Ga2B3N3P2 in Cm, No. 8
functional: PET-MAD-S 1.6 (machine-learned potential)
average volume per atom: 10.3 Å3/atom

NbSSe in P-6m2, No. 187
functional: GFN1-xTB (tight binding)
average volume per atom: 16.3 Å3/atom

Au2In6Sn in P-3m1, No. 164, P3m1 order with 33% unlike pairs
functional: PBEsol
ΔH_f: -0.14 eV per atom

ScGa3O6 in P-3m1, No. 164, on the lattice of ScIn3O6
functional: HSEsol
computed min. direct gap: 1.948 eV